Task: estimate the r2SCAN+rVV10, from the optical spectrum result for Ag₃Rb₂BH₄ (space group P3).
Answer: intraband plasma frequency 4.52 eV

Q: What does r2SCAN+rVV10, from the optical spectrum give for AuCs₂ (space group I4/mmm)?
A: The intraband plasma frequency is 2.15 eV.

Q: What does r2SCAN, from the optical spectrum give for In₄PdCa (space group Cmcm)?
A: The intraband plasma frequency is 5.28 eV.

Task: estimate the r2SCAN, from the optical spectrum result for Au₅Ca (space group F4̄3m).
Answer: intraband plasma frequency 4.53 eV

Q: What does r2SCAN+rVV10, from the optical spectrum give for NiZnTe (space group F4̄3m)?
A: The intraband plasma frequency is 3.21 eV.

Q: What does r2SCAN, from the optical spectrum give for KNiSe2 (space group R-3m)?
A: The intraband plasma frequency is 1.81 eV.

Task: estimate the r2SCAN, from the optical spectrum result for Ir₂SrB₂ (space group Fddd).
Answer: intraband plasma frequency 2.38 eV

Q: What does PBEsol, from the optical spectrum give for NiMgSb (space group Pnma) (wavelength: 633, thickness: 10)?
A: The intraband plasma frequency is 4.11 eV.

Task: estimate the r2SCAN, from the optical spectrum result for NaLiPd (space group Pnma).
Answer: intraband plasma frequency 2.88 eV

Q: What does r2SCAN+rVV10, from the optical spectrum give for PdSeCl (space group P4₂/mmc) (wavelength: 633, thickness: 10)?
A: The intraband plasma frequency is 4.45 eV.

Task: estimate the r2SCAN+rVV10, from the optical spectrum result for Na4RhH4 (space group I4/m).
Answer: intraband plasma frequency 3.40 eV

Task: estimate the r2SCAN+rVV10, from the optical spectrum result for Bi₅Pd₄Cs (space group P6̄m2) (wavelength: 633, thickness: 10).
Answer: intraband plasma frequency 3.78 eV